Computed values

Q: What does r2SCAN+D3(BJ) give for Ba$_2$CuIr (R3m) (P = 2 GPa) (remark: doubtful)?
A: The average band velocity magnitude at E$_F$ is 2.932 10⁵ m/s.

Task: estimate the DFT (PBEsol) result for LaPt3 (Pm-3m) (on the lattice of LaSn3) (remark: doubtful).
Answer: average band velocity magnitude at E$_F$ 3.190 10⁵ m/s

Task: estimate the BLYP result for ScRhNiCu (F-43m).
Answer: average band velocity magnitude at E$_F$ 3.638 10⁵ m/s

Q: What does DFT-LDA give for BaRuTe (P-6m2) (remark: doubtful)?
A: The average band velocity magnitude at E$_F$ is 2.777 10⁵ m/s.

Q: What does hybrid DFT (HSE06) give for NiAs-type ScTe (P6$_3$/mmc) (+3% [11-20] uniaxial strain) (remark: doubtful)?
A: The average band velocity magnitude at E$_F$ is 4.472 10⁵ m/s.

Q: What does optPBE-vdW give for W2CuGa (Pmmm) (remark: doubtful)?
A: The average band velocity magnitude at E$_F$ is 5.215 10⁵ m/s.

Q: What does hybrid DFT (HSE06) give for Ba$_2$MgSr (P4/mmm) (in the Ba$_2$SrZn lattice) (remark: doubtful)?
A: The average band velocity magnitude at E$_F$ is 2.181 10⁵ m/s.

Q: What does r2SCAN+SOC give for GeTa (Cmcm) (in the HfGe lattice) (remark: doubtful)?
A: The average band velocity magnitude at E$_F$ is 4.904 10⁵ m/s.

Task: estimate the DFT (PBEsol) result for CuGaMgSr (R3m) (remark: doubtful).
Answer: average band velocity magnitude at E$_F$ 4.936 10⁵ m/s

Task: estimate the GAM result for GaIrSr$_2$ (R3m) (remark: doubtful).
Answer: average band velocity magnitude at E$_F$ 3.578 10⁵ m/s

Task: estimate the WC result for InSc (P4/mmm) (remark: doubtful).
Answer: average band velocity magnitude at E$_F$ 2.925 10⁵ m/s

Task: estimate the DFT-LDA result for TaPd2 (Immm).
Answer: average band velocity magnitude at E$_F$ 5.492 10⁵ m/s